DFT results

Task: estimate the r2SCAN on r2SCAN+rVV10 geometries result for an O atom (bonded to C; one of 2 alike) of intact adsorbed W(CO)6 on clean cubic TaN(100) in a distorted geometry (0.65 nm⁻² coverage) (remark: the thin slab distorts; the surface is metastable, as it has a lower form; a lower magnetic state wasn't used).
Answer: ground-state Bader charge of O -1.14 e

Q: What does rev-vdW-DF2 give for a single Re adatom on α-cristobalite SiO2(101) with 2.4 OSiMe3 and 2.4 OH per nm² (before reaction with the surface) (remark: the same calculation in r2SCAN+rVV10 missed its lab check; an atom lies within the surface; rests on an intact structure that is metastable against reacting with the surface)?
A: The adatom adsorption energy vs. free atom, sign chosen so that positive means bound is 0.27 eV.

Task: estimate the RPBE//rev-vdW-DF2 result for the reaction RuO(EtCp)* → Ru(EtCp)* + O* on Ru(10-15) precovered with 11.8 O per nm² (slab area 1.35 × 10⁻¹⁴ cm² per cell) (remark: the layer rearranges into a higher form than its reference, and a lower one may exist; the search may have missed a lower arrangement of the layer).
Answer: transition-state energy relative to the adsorbed reactant 1.36 eV

Task: estimate the r2SCAN result for a Ga atom (bonded to 4 O; 2.54 Å from the defect) at interstitial H (charge -1; as a hydroxyl; nearest metals Ga at 2.3 Å, Zn at 2.4 Å, Ga at 2.5 Å, Ga at 2.5 Å and Zn at 2.7 Å) in amorphous oxide of Ga and Zn in the atomic ratio 2:1 (remark: not checked against measurements; a learned potential made the glass; metals trap two of the electrons; includes a lasting rearrangement of the glass; without the cell's charged background, about 0.2 eV higher per unit of positive charge; with the core hole its sign may differ).
Answer: initial-state contribution to the Ga 1s binding energy shift from the average over Ga atoms in the defect-free film 0.20 eV and Ga 1s BE shift (initial state only, same atom, defective minus pristine) 0.31 eV

Task: estimate the RPBE result for interstitial N at the coincidence interface of NiAl(110) with N-terminated wurtzite AlN(000-1) (one solute atom per 0.93 nm², matched at 8:11 surface cells, rotated by 12.4°, AlN strained by 3.7% and -2.7%) (remark: the same calculation in r2SCAN missed its lab check; an idealized interface, with no sites tried inside the AlN; on the faces it's nearly two separate defects; the conductor would break within itself first; includes a transfer of charge that parted faces wouldn't have).
Answer: Rice-Wang change in work of separation per solute atom, solute on the AlN fracture surface (negative if embrittling) -0.41 eV

Q: What does r2SCAN+rVV10//rev-vdW-DF2 give for the reaction NiCl2* + BH2* → NiCl* + BH2Cl* on Ni(111) (remark: this method puts whole depositions too far uphill)?
A: The ΔE_r (each adsorbed species calculated separately) is 0.42 eV.

Q: What does r2SCAN ΔSCF on r2SCAN+rVV10 geometries give for a C atom (in C5H7O2; bonded to H and 2 C) of reacted acetylacetone (enol) (split into C5H7O2 (on Si) and H (on Si)) on bare Si(111), with adatoms and rest atoms (2×2) (coverage 0.65 per nm²) (remark: not checked against measurements; the real surface's full reconstruction is left out; other products may be lower)?
A: The initial-state part of the C 1s shift (relative to C bonded to H and 2 C in gaseous Hacac) is 1.86 eV.

Q: What does rev-vdW-DF2 give for the reaction Ir(MeCp)(chd)* → Ir(MeCp)* + chd* on Ir(111) precovered with 5.6 CO per nm² (1.61 nm² cell, chd: 1,3-cyclohexadiene) (remark: DFT didn't follow the whole path)?
A: The length of the breaking Ir-C bond in the transition state is 2.14 Å, the transition-state imaginary-mode wavenumber with immobile slab atoms, sign dropped is 154 cm^-1, the Bader charge on the adsorbate in the transition state (net) is 0.88 e and the E_ZPE(TS) − E_ZPE(IS) is -0.03 eV.

Q: What does PBEsol give for a supported Nb_6 cluster on NH2- and NH-covered β-Si3N4(10-10) (4.5 and 4.5 per nm², respectively) (before reaction with the surface) (remark: the same calculation in r2SCAN+rVV10 missed its lab check; may include a change of the surface itself; rests on an intact structure that is metastable against reacting with the surface; the flat form isn't level)?
A: The E_upright/heaped − E_flat is -1.91 eV.

Task: estimate the HSE06 result for an interstitial O defect in the near-interface region of a SiO2/4H-SiC(1-100) stack (distance to interface 2 = 0.1 Å, in a-SiO2, CN(Si) = 3 at q = +2, CN(Si) = 2 at q = -2) (remark: one site in one model; a metastable level; its rebonding leaves an atom further out short of a bond; its depth differs with its charge; this method missed its lab check).
Answer: ε(-1/-2) − E_VBM, 4H-SiC 2.80 eV, -1/-2 defect level measured down from the conduction-band bottom of 4H-SiC 0.34 eV, trap energy E_T − E_V for the -1/-2 transition, with respect to the a-SiO2 valence band 5.29 eV and E_CBM(a-SiO2) − ε(-1/-2) 2.18 eV

Task: estimate the r2SCAN + T-matrix and Boltzmann transport result for an interstitial Na atom in bixbyite indium oxide (net charge +1 per defect, number density 1 x 10^20/cm^3, scattering by free charge carriers excluded) (remark: this method missed its lab check on dopants that give free carriers; the defect's scattering is probably a little low).
Answer: lattice thermal conductivity reduction at 300 K 8.4 % and 1/κ_defective − 1/κ_pristine at 300 K 6.8 m K/kW

Task: estimate the r2SCAN with semicore states result for an O atom (bonded to 1 In and 2 Ga at 1.85 to 2.04 Å) in amorphous oxide with a metal composition of In:Ga:Zn = 1:4:1 (pristine, quenched model 3) (remark: such values missed their lab check; a learned potential made the glass).
Answer: oxygen-17 quadrupolar coupling C_Q 5.65 MHz

Task: estimate the r2SCAN molecular dynamics result for the recoil ejection of F from the surface of (110) surface of aluminum, initially bare, with 1.1 fluorine atoms added per square nanometer (single trajectory, topmost F bonded to 1 surface Al atom and given 6.581 eV of kinetic energy along the outward normal, 0.90 nm² supercell, T = 0 K) (remark: the fragment may still share charge with the slab where its flight was stopped).
Answer: normal component of the F kinetic energy after 6.87 fs 5.15 eV, normal component of the F kinetic energy after 14.92 fs 3.58 eV, normal component of the F kinetic energy after 22.86 fs 2.64 eV, normal component of the F kinetic energy after 34.17 fs 1.75 eV, normal component of the F kinetic energy after 47.46 fs 1.47 eV and normal component of the F kinetic energy after 59.46 fs 1.27 eV

Task: estimate the DD-RSH-CAM result for Sr substituting for Zn in MgZn3Se4 (#215) (ordered alloy) (remark: a charge may not be stable).
Answer: most positive stable charge 2 e and lowest value of q among the stable charge states 0.00 e

Q: What does HSE06-D3(BJ)//r2SCAN+rVV10 give for the reaction O-H* + V(NMe2)4 → O-V(NMe2)3* + HNMe2 (first ligand exchange) on hydroxylated (0001) surface of α-Al2O3 with a bridging OH density of 15.3 nm⁻² (slab model with a 1.37 nm² lateral cell) (remark: r2SCAN+rVV10 missed its lab check on barriers)?
A: The activation energy from the adsorbed state is 1.27 eV, the transition state energy with respect to the isolated reactants is 0.38 eV, the E_a,rev (from adsorbed products) is 1.92 eV and the overall energy barrier including desorption (largest rise from any state to a later one) is 1.27 eV.

Q: What does ωB97M-V/SMD//B3LYP-D4 with no outer waters give for the reaction of [Ce(SO4)(H2O)7]²⁺ with SO4²⁻ in water to give [Ce(SO4)2(H2O)5] and 2 H2O (ligand, in any protonation state: sulfate) (remark: this method missed its lab check; the method's mean absolute error on like measurements is 9.3 log units)?
A: The log10 of the association constant at 25 °C is 16.7 and the standard molar Gibbs energy of reaction at 25 °C is -95.3 kJ/mol.